Computed values

HSE06 run on CaTmCuSe2S (Cmcm) (remark: 4f levels left out) finished: calculated band-gap energy = 1.9 eV
HSE06 run on Sr2ScAlO5 (No. 46) finished: calculated band-gap energy = 4.9 eV